Calculated properties

| Compound | Symmetry | Theory | Bulk modulus [GPa] |
|---|---|---|---|
| tetragonal Ag1 Ba4 Br2 O7 Sc2 | I4mm, no. 107 | r2SCAN+rVV10 | 72 |
| hexagonal Au1 N2 Re1 | P6₃/mmc, no. 194 | PBEsol | 281 |